Simulation summary

| compound | case | method | remark | log10(r_net / s⁻¹) per site at 150 °C, competing reactions neglected | log10(r_net / s⁻¹) per site at 250 °C, competing reactions neglected | log10(r_net / s⁻¹) per site at 350 °C, competing reactions neglected |
|---|---|---|---|---|---|---|
| a-SiO₂ with an OH site density of 4.1 sites/nm² | reaction O-[C3H9Si]* + HfCp(OMe)3 → O-Hf(C5H5)(OMe)2* + [C3H9Si]OMe (HfCp(OMe)3 = (cyclopentadienyl)trimethoxohafnium) at a full inhibitor layer of (dimethylamino)trimethylsilane (bound by SiMe3(NMe2) + H* → SiC3H9* + C2H7N; 2.8 per nm²), less one molecule per cell,, 1.45 nm² cell, gas at 10 Pa | transition-state theory on r2SCAN+rVV10 | not checked against measurements; an unconfirmed saddle; one patch of a glass that a learned potential made; the separated products may be too high; the slab has a lower form; with estimated vibrations | -16.8 | -14.6 | -13.1 |
| amorphous Si₃N₄ surface with 4.3 NH₂ nm⁻² and 4.3 NH nm⁻² | reaction N-H* + Hf(OiPr)4 → N-Hf(OiPr)3* + iPrOH (Hf(OiPr)4 = tetraisopropoxohafnium) at a full inhibitor layer of acetylacetone (enol) (bound by Hacac + NH2* → C5H7O2* + NH3; 3.4 per nm²), less one molecule per cell,, 1.16 nm² cell, gas at 10 Pa | transition-state theory on rev-vdW-DF2//r2SCAN+rVV10 | not checked against measurements; crowded by its periodic images; from a constrained structure, not a true saddle; its edge-sharing tetrahedra may be unusually reactive; one patch of a glass that a learned potential made; the slab has a lower form; with estimated vibrations | -28.0 | -23.9 | -21.0 |
| a-Al₂O₃ with an OH site density of 7.2 sites/nm² | reaction [C2H3O2]* + Mo(PhEt)2 → [C2H3O2]Mo(PhEt)* + PhEt (Mo(PhEt)2 = bis(ethylbenzene)molybdenum) at a full inhibitor layer of acetic acid (bound by AcOH + OH* → C2H3O2* + H2O; 5.4 per nm²), less one molecule per cell,, 1.11 nm² cell, gas at 10 Pa | transition-state theory on optB88-vdW//r2SCAN+rVV10 | not checked against measurements; a higher saddle may lie on the way; an unconfirmed saddle; one patch of a glass that a learned potential made; the reference layer relaxed to a lower form; the slab has a lower form; with estimated vibrations | -9.1 | -7.3 | -6.1 |